r²SCAN run on asymmetric 67° (-4 7 -1)/(1 -6 13) interface in a bicrystal of C11b WSi2 finished: excess volume per area = 0.29 Å, shortest Si-Si distance = 2.27 Å, shortest Si-W distance = 2.32 Å, shortest W-W distance = 2.96 Å